Calculated properties

Ac3 N6 Pa1 Sr2 [C2/m] by r2SCAN -> minimum Pa–N interatomic distance 2.34 Å, minimum Ac–N interatomic distance 2.57 Å, minimum Sr–N interatomic distance 2.76 Å
Bi1 Br1 Cd1 [Cm] by r2SCAN shifted to the HSE06 gap+SOC -> calculated absorption threshold measured from the band-gap energy 0.25 eV, threshold energy for direct absorption of 10 per micrometer 1.26 eV, α_direct at λ = 589 nm 21 per μm, photovoltaic efficiency limit of a 0.5 μm film from direct optical transitions 12.5 %